DFT results

At the r²SCAN level, the (0001) surface of Co2Ni3Cu [P-3m1] (film thickness 6.1 Å) shows a N(E) within ~0.2 eV of EF of 0.910 states/eV per atom and a largest atomic spin magnetic moment of 2.017 Bohr magnetons.
At the r²SCAN level, BaNi3P2 [C2/m] shows a N(E) within ~0.4 eV of EF of 0.645 states/eV per atom.
At the LDA level, the (110) surface of Mg2PtSn [P4/mmm] (film thickness 8.9 Å) (remark: doubtful) shows a N(E) within ~0.2 eV of EF of 0.411 states/eV per atom.
According to BEEF-vdW, RhPt2ZnO6 [Cmmm] has a N(E) within ~0.4 eV of EF of 0.276 states/eV per atom and a spin polarization around the Fermi energy of -28.44 %.